Calculated properties

Task: estimate the r2SCAN+rVV10 shifted to the HSE06 gap result for C10H10N6O (C2/c).
Answer: energy at which direct absorption first reaches 1 per micrometre 4.34 eV, computed offset of the absorption onset above the band gap 0.00 eV, energy at which direct absorption first reaches 10 per micrometre 4.40 eV, coefficient of direct absorption for 589 nm light 0.00 per μm and theoretical maximum power conversion efficiency of a 0.5 μm thick solar cell from direct absorption 0.0 %

Q: What does r2SCAN shifted to the HSE06 gap give for BaSrCd2F8 (I-4)?
A: The energy at which direct absorption first reaches 1 per micrometre is 6.82 eV, the computed offset of the absorption onset above the band gap is 0.26 eV, the energy at which direct absorption first reaches 10 per micrometre is 7.31 eV, the coefficient of direct absorption for 589 nm light is 0.00 per μm and the theoretical maximum power conversion efficiency of a 0.5 μm thick solar cell from direct absorption is 0.0 %.

Task: estimate the r2SCAN+rVV10 shifted to the HSE06 gap result for RbAs4O6F (P6/mmm).
Answer: energy at which direct absorption first reaches 1 per micrometre 4.83 eV, computed offset of the absorption onset above the band gap 0.18 eV, energy at which direct absorption first reaches 10 per micrometre 4.85 eV, coefficient of direct absorption for 589 nm light 0.00 per μm and theoretical maximum power conversion efficiency of a 0.5 μm thick solar cell from direct absorption 0.0 %

Q: What does r2SCAN shifted to the HSE06 gap give for Li2CuW2O8 (P-1)?
A: The energy at which direct absorption first reaches 1 per micrometre is 3.87 eV, the computed offset of the absorption onset above the band gap is 0.16 eV, the energy at which direct absorption first reaches 10 per micrometre is 4.18 eV, the coefficient of direct absorption for 589 nm light is 0.00 per μm and the theoretical maximum power conversion efficiency of a 0.5 μm thick solar cell from direct absorption is 0.1 %.

Task: estimate the r2SCAN+U+rVV10 shifted to the HSE06 gap result for MgCoCl4 (P2/m).
Answer: energy at which direct absorption first reaches 1 per micrometre 4.56 eV, computed offset of the absorption onset above the band gap 0.22 eV, energy at which direct absorption first reaches 10 per micrometre 5.34 eV, coefficient of direct absorption for 589 nm light 0.00 per μm and theoretical maximum power conversion efficiency of a 0.5 μm thick solar cell from direct absorption 0.0 %

Task: estimate the r2SCAN+rVV10 shifted to the HSE06 gap result for potassium metathiosilicate (K2SiS3) (P-1).
Answer: energy at which direct absorption first reaches 1 per micrometre 4.45 eV, computed offset of the absorption onset above the band gap 0.52 eV, energy at which direct absorption first reaches 10 per micrometre 5.01 eV, coefficient of direct absorption for 589 nm light 0.00 per μm and theoretical maximum power conversion efficiency of a 0.5 μm thick solar cell from direct absorption 0.0 %

Task: estimate the r2SCAN shifted to the HSE06 gap result for Sr2ErGaS5 (Cmc2_1) (remark: 4f levels left out).
Answer: energy at which direct absorption first reaches 1 per micrometre 3.01 eV, computed offset of the absorption onset above the band gap 0.12 eV, energy at which direct absorption first reaches 10 per micrometre 4.34 eV, coefficient of direct absorption for 589 nm light 0.00 per μm and theoretical maximum power conversion efficiency of a 0.5 μm thick solar cell from direct absorption 4.4 %

Task: estimate the r2SCAN+rVV10 shifted to the HSE06 gap result for Na6Br5Cl (C2/m).
Answer: energy at which direct absorption first reaches 1 per micrometre 5.59 eV, computed offset of the absorption onset above the band gap 0.02 eV, energy at which direct absorption first reaches 10 per micrometre 6.38 eV, coefficient of direct absorption for 589 nm light 0.00 per μm and theoretical maximum power conversion efficiency of a 0.5 μm thick solar cell from direct absorption 0.0 %

Task: estimate the r2SCAN shifted to the HSE06 gap result for KCa2ReN4 (Pmn2_1).
Answer: energy at which direct absorption first reaches 1 per micrometre 4.11 eV, computed offset of the absorption onset above the band gap 0.14 eV, energy at which direct absorption first reaches 10 per micrometre 4.15 eV, coefficient of direct absorption for 589 nm light 0.00 per μm and theoretical maximum power conversion efficiency of a 0.5 μm thick solar cell from direct absorption 0.0 %

Q: What does r2SCAN+rVV10 shifted to the HSE06 gap give for scandium thiophosphate (ScPS4) (P2_1/c)?
A: The energy at which direct absorption first reaches 1 per micrometre is 2.98 eV, the computed offset of the absorption onset above the band gap is 0.21 eV, the energy at which direct absorption first reaches 10 per micrometre is 3.62 eV, the coefficient of direct absorption for 589 nm light is 0.00 per μm and the theoretical maximum power conversion efficiency of a 0.5 μm thick solar cell from direct absorption is 5.1 %.

Task: estimate the r2SCAN+rVV10 shifted to the HSE06 gap result for C14H20N2O4 (C2/c).
Answer: energy at which direct absorption first reaches 1 per micrometre 4.36 eV, computed offset of the absorption onset above the band gap 0.03 eV, energy at which direct absorption first reaches 10 per micrometre 4.60 eV, coefficient of direct absorption for 589 nm light 0.00 per μm and theoretical maximum power conversion efficiency of a 0.5 μm thick solar cell from direct absorption 0.0 %

Q: What does r2SCAN+rVV10 shifted to the HSE06 gap give for RbTlPaCl6 (P-31c)?
A: The energy at which direct absorption first reaches 1 per micrometre is 4.69 eV, the computed offset of the absorption onset above the band gap is 1.35 eV, the energy at which direct absorption first reaches 10 per micrometre is 6.17 eV, the coefficient of direct absorption for 589 nm light is 0.00 per μm and the theoretical maximum power conversion efficiency of a 0.5 μm thick solar cell from direct absorption is 0.2 %.